First-principles data

We ran r²SCAN+rVV10 on W5Se2 (I4/mmm) and found that its layer exfoliation energy is 37.5 meV/Å^2 and its exfoliation energy excluding the vdW contribution is 11.63 meV/Å^2.

We ran r2SCAN on the (112) surface of Sr2F5 (No. 12) and found that its surface energy per unit area is 0.41 J/m².

When Zr5SiSb3 (No. 193) is calculated with r²SCAN+rVV10, the compression modulus is 125 GPa.

When V7O13 (P-1) is calculated with r2SCAN, the magnetic moment per atom is 0.45 μB/atom.

We ran B3LYP on TlBa7W8O32 (No. 82) and found that its calculated density is 6.31 g cm⁻³ and its energy above the lowest-energy combination of other phases is 22 meV per atom.

When the (332) surface of Th2Tl (I4/mcm) is calculated with r2SCAN, the work function is 3.52 eV.

We ran r²SCAN+rVV10 on antiperovskite La3InN and found that its G is 47 GPa and its modulus of elasticity in tension is 115 GPa.

We ran r2SCAN on the (210) surface of cubic perovskite CsCaF3 (Pm-3m) and found that its surface energy per unit area is 0.59 J/m².

We ran r²SCAN+U on RbFeBP2O8(OH) (No. 14) and found that its mean atomic volume is 12.5 A^3/atom.

When ordered Cu2Cd0.5Zn0.5SiS4 (No. 111) is calculated with r2SCAN, the mean atomic volume is 18.5 A^3/atom.

When the (10-10) surface of ditungsten nitride (No. 194) is calculated with r2SCAN, the work function is 4.88 eV.

When Sr3IrO6 (No. 14) is calculated with harmonic phonons (r²SCAN, with PBEsol+U's Born charges), the lowest zone-center optical phonon frequency from r2SCAN (imaginary modes shown as negative) is 71 1/cm, the frequency of the top phonon branch at Γ at the r2SCAN level, ignoring LO-TO splitting is 730 1/cm, the r2SCAN minimum phonon frequency ω_min over cell-doubling modes (< 0 if imaginary) is -7 1/cm and the maximum phonon frequency (r2SCAN) is 730 1/cm.

When Mg7NiMo16O32 (No. 5) is calculated with r²SCAN+U, the enthalpy of formation is -2.17 eV per atom.

We ran the study of doping limits (r²SCAN, against HSE06's band edges) on ordered CuIn0.5Al0.5SeS (No. 1) and found that its E_CBM − E_pin for n-type doping is 0.42 eV, its EF − EV at the p-type doping limit is -0.17 eV and its lower of the n-type and p-type doping limits is -0.17 eV.

When the (4-1-32) surface of Ca13Au7 (No. 148) is calculated with r2SCAN, the surface energy per unit area is 0.43 J/m².

We ran r2SCAN on TlBi16Sc15O48 (No. 146) and found that its compression modulus is 83 GPa.